DFT results

| Compound | Space group | Case | Functional | Remark | Largest local magnetic moment (spin contribution) [μ_B] |
|---|---|---|---|---|---|
| AuNi₂IO₆ | R3 | at the lattice parameters of AgNi₂IO₆ | hybrid DFT (HSE06) | doubtful: the cells may be in different spin or electronic states, so their differences needn't come from the stated change | 1.699 |